First-principles data

sapphire (aluminum oxide), zirconium-chlorine pair (ZrAl–ClO), charge 0, spin 1, about C1 symmetry, nucleus: Cl with 3 Al at 2.11 to 2.26 Å and 1 Zr at 2.35 Å, part of the defect, 2.35 Å from the atom with the most spin; r2SCAN on HSE06 geometries (remark: the ground state is unsure); quadrupolar coupling constant CQ of chlorine-35 16.3 MHz; net unpaired spin inside the atomic Voronoi polyhedron 0.136 electrons